Computed values

Compound, Space group, Functional, Result
Co2CrGa Heusler alloy, -, r²SCAN, DOS within ~0.2 eV of E_F 0.611 states/eV per atom; mean Fermi speed 2.254 10⁵ m/s; spin polarization around the Fermi energy 67.20 %; G_VRH 93.84 GPa; Young's modulus E in the Hill approximation 245.8 GPa; elastic tensor component C11 270.3 GPa
intermetallic Co2Pd, "I4/mmm, #139", MACE-MPA-0 (machine-learned potential), atomic volume 13 Å3/atom